Computed values

The (10-11) surface of Mg2TeSe in P63/mmc was studied in r2SCAN+rVV10 (remark: may be polar), where its surface energy σ equals 0.8 J/m2.

The (121) surface of HgCuAgGeTe₄ in I-4 was studied in DFT-r2SCAN, where its surface energy σ equals 0.3 J/m2.

Within B3LYP, SrGe3Se4 in R3m is found to have a calculated Eg (direct) of 1.97 eV, a calculated band gap including spin-orbit coupling of 1.85 eV, a theoretical density of 4.41 g/cm^3 and an energy above the lowest-energy combination of other phases of 53 meV per atom.

Within DFT-PBEsol, the (11-20) surface of GaPtLi in P-3m1 is found to have an E_vac − EF of 4.3 eV.

The (311) surface of AuAgPd in Cmmm was studied in DFT-r2SCAN, where its E_vac − EF equals 4.9 eV.

GdMnCu4 in F-43m was studied in DFT-r2SCAN (remark: the magnetic order is undecided), where its net magnetic moment μ equals 0.0 Bohr magnetons per atom.

Within DFT-PBEsol, La₂NaSi₂SBr in R3m is found to have a heat of formation of -1.3 eV/atom.

Within DFT-HSE06, zircon (ZrSiO₄) is found to have a calculated Eg (direct) of 6.77 eV, a theoretical density of 4.66 g/cm^3 and an energy above the lowest-energy combination of other phases of -20 meV per atom. Measurements on it find a density of 4.669 g/cm³ (zircon, 298 K, X-ray diffraction).